Computed values

AlBeScC$_{2}$ [P3m1] was studied in r2SCAN meta-GGA, where its magnetic moment equals 0.00 μB per atom.